r2SCAN predicts that ordered ScHf2.5Zr2.5 (C2/m, no. 12) has a free-carrier plasma frequency of 3.62 eV, a r.m.s. Fermi speed of 2.84 ×10⁵ m/s, an interconnect figure of merit ρλ of 11.9 ×10⁻¹⁶ Ω m², a smallest intraband plasma frequency of 3.33 eV, a highest plasma frequency ω_p in any direction of 4.02 eV and a resistivity × MFP along the best axis of 10.5 ×10⁻¹⁶ Ω m².
r2SCAN gives ZnAg4F7 (C2/m, no. 12) a free-carrier plasma frequency of 1.30 eV, a r.m.s. Fermi speed of 1.51 ×10⁵ m/s, an interconnect figure of merit ρλ of 50.8 ×10⁻¹⁶ Ω m², a smallest intraband plasma frequency of 0.23 eV, a highest plasma frequency ω_p in any direction of 1.92 eV and a resistivity × MFP along the best axis of 27.5 ×10⁻¹⁶ Ω m².